r2SCAN+rVV10 gives AlMe2Cl adsorbed on hydroxylated bixbyite Y2O3(111), with 3.1 bridging OH per nm² (coverage 0.52 × 10¹⁴ cm⁻², molecular state) a shortest bond from adsorbate Cl to surface Y of 2.88 Å, a shortest bond from adsorbate Al to surface O of 1.77 Å, a largest change in Al-Cl bond length on adsorption of 0.206 Å and a largest change in Al-C bond length on adsorption of 0.040 Å.